We ran RPBE//r2SCAN+rVV10 on the reaction O-H* + Mn(iPr-amd)2 → O-Mn(iPr-amd)* + HiPr-amd (first ligand exchange; iPr-amd = N,N'-diisopropylacetamidinato) on low-cristobalite SiO₂(101) with 4.9 single silanol groups per square nanometre (surface cell area 1.63 nm²) (remark: r2SCAN+rVV10 missed its lab check on barriers; a lower path may exist; a second program differs on some of this step's energies) and found that its activation barrier (from the adsorbed state) is 0.65 eV, its transition-state energy (relative to the separated reactants) is 1.28 eV, its reverse barrier (from the adsorbed products) is 0.49 eV and its overall barrier (largest rise from any state to a later one, desorption included) is 1.28 eV.
We ran RPBE//r2SCAN+rVV10 on the reaction SiH2Cl* → SiH* + HCl(g) (elimination from an adsorbed fragment; the group's Cl leaves with one of its own H atoms) at the two atoms of one dimer (Ge-SiH2Cl and Ge-H) on Ge(001)-(2×1):H surface, apart from the reacting sites (surface cell area 2.56 nm²) (remark: not checked against measurements) and found that its activation barrier (largest rise from a minimum to a saddle) is 2.74 eV.